DFT results

| Formula | Case | Method | Remark | log10 of the ratio of the uptake rate on Cu(100) to that on SiO₂ at 150 °C |
|---|---|---|---|---|
| bare Cu(100) versus amorphous SiO2 with 4.1 OH per nm² | initial uptake of HfCl4 after the inhibitor aniline (100 Pa; a layer with a one-molecule gap in each cell wherever it stays), precursor at 10 Pa | transition-state theory on optB88-vdW//r²SCAN+rVV10 (no better than guessing on published processes) | r2SCAN+rVV10 missed its lab check on sticking probabilities; first steps on ideal surfaces, not a film's selectivity; one patch of a glass that a learned potential made; the slab has a lower form; this approach missed its lab check on selectivity; uptake on Cu(100) may be too high | 0.0 |